Calculations on B2 ZrRu [#221] (at a pressure of 2 GPa) with DFT (r2SCAN) yield a λ of 0.159 and a 300 K electron mean free path of 35.44 nm.
Calculations on aluminum arsenide (AlAs) ((001) in-plane biaxial strain of -0.75%) with hybrid DFT (HSE06) yield a calculated minimum vertical band gap of 2.950 eV. In the lab, unstrained AlAs (F-43m) shows a smallest direct gap of 3.13 eV (Γ point).